Calculated properties

Hf at the Al position neighboring Zr at the Al position (HfAl–ZrAl) in aluminum nitride (AlN) (charge +1, spin 1/2, about C1 symmetry, nucleus: Al with 4 N at 1.86 to 1.90 Å, 5.4 Å from the atom with the most spin) was studied in hybrid DFT (HSE06), where its quadrupole coupling eQVzz/h of ²⁷Al equals -3.58 MHz, its field-gradient asymmetry η equals 0.23, its net spin on the atom (in its Voronoi cell) equals 0.005 electrons, its net s spin on the atom (in its PAW sphere) equals 0.002 electrons, its net p spin on the atom (in its PAW sphere) equals 0.002 electrons and its net d spin on the atom (in its PAW sphere) equals 0.001 electrons.

Within hybrid DFT (HSE06), Y at the Al position neighboring the O self-interstitial (Y_Al–O_i) in alpha-alumina [R-3c] (charge -1, spin 1/2, about C1 symmetry, nucleus: Al with 7 O at 1.85 to 2.13 Å, 2.0 Å from the atom with the most spin) (remark: this charge is never the stable one) is found to have a quadrupole coupling eQVzz/h of ²⁷Al of 2.98 MHz, a field-gradient asymmetry η of 0.45, a net spin on the atom (in its Voronoi cell) of -0.007 electrons, a net s spin on the atom (in its PAW sphere) of -0.003 electrons, a net p spin on the atom (in its PAW sphere) of -0.003 electrons and a net d spin on the atom (in its PAW sphere) of -0.001 electrons.

Within hybrid DFT (HSE06), Al on Zr's site next to Ta on Hf's site in HfZrO4 [Pc] (polar orthorhombic phase, Hf and Zr in alternate (001) planes, charge -1, spin 1/2, about C1 symmetry, nucleus: Al with 5 O at 1.82 to 2.06 Å, part of the defect, 3.86 Å from the atom with the most spin) is found to have a quadrupole coupling eQVzz/h of ²⁷Al of 6.89 MHz, a field-gradient asymmetry η of 0.70 and a net spin on the atom (in its Voronoi cell) of 0.000 electrons.